Calculated properties

| Formula | Space group | System | Method | Remark | Result |
|---|---|---|---|---|---|
| Ti2Ta2NbRu5 | P4/mmm | palladium replacing ruthenium (13-fold site), 1 in 20 | r²SCAN | - | density of states within about 0.4 eV of the Fermi energy 0.530 states/eV per atom |
| MgTiGa2 | P4/mmm | - | r2SCAN-L | - | density of states within about 0.4 eV of the Fermi energy 0.412 states/eV per atom |
| Hf2ZrNi(110) surface | P4/mmm | 8.9 Å film | HSE06 | - | density of states within about 0.2 eV of the Fermi energy 0.702 states/eV per atom |
| CuO2Br(11-20) surface | R-3m | 6.3 Å film | HSE06 | - | magnetic moment per atom 0.25 μB per atom |
| Mg2ScZn | F-43m | neutral Mg vacancy (next to 4 Mg and 4 Sc), 32-atom cell, from the pure elements | r²SCAN | - | E_form -0.10 eV |
| Fe2GeO5 | Cmcm | - | r2SCAN+rVV10 | - | calculated electronic band gap 0.66 eV |
| SnBiSbTe4 | - | neutral Sn-on-Sb antisite in a sheet, 28-atom cell | HSE06 | - | calculated maximum gap around the Fermi energy 0.686 eV; total magnetic moment per cell 1 μB; maximum local spin moment 0.103 μB |
| NaBaHgBi | F-43m | - | GGA-PBEsol | - | minimum optical phonon frequency ω_min at the Γ point (imaginary modes negative) 44.30 cm-1 |
| CaMgNi2In4 | Amm2 | (010) surface, 10.5 Å film | N12 | doubtful | density of states within about 0.2 eV of the Fermi energy 0.526 states/eV per atom |
| FGT | P6_3/mmc | neutral vacancy on the iron sublattice (11-fold site), 36-atom cell | r2SCAN+D3(BJ) | - | density of states within about 0.4 eV of the Fermi energy 0.590 states/eV per atom; spin polarisation near the Fermi level -19.09 %; total magnetic moment per cell 41.15 μB; maximum local spin moment 2.824 μB |
| MgCdZn2Se4 | I-42m | silver replacing magnesium, 1 in 5 | rev-vdW-DF2 | doubtful: it includes the strain energy of another functional's geometry | ΔE_sub 3.18 eV |
| SnGe5Si2 | I-4 | lead replacing tin, 1 in 5 | optB86b-vdW | - | calculated highest occupied to lowest unoccupied eigenvalue gap 0.130 eV |
| HfPdSi(10-10) surface | P-62m | 13.2 Å film | r²SCAN | - | work function φ 4.24 eV |
| Re3MoO12 | Pmmm | - | r²SCAN | - | density of states within about 0.4 eV of the Fermi energy 0.207 states/eV per atom |
| Mn2Pd3Ag6 | C2/m | - | PET-OMat-S (machine-learned potential) | - | bulk elastic modulus 107 GPa |
| Cs2LiTlCl6 | Fm-3m | lead replacing lithium, 1 in 4 | r²SCAN | - | calculated maximum gap around the Fermi energy 2.145 eV; calculated highest occupied to lowest unoccupied eigenvalue gap 0.000 eV |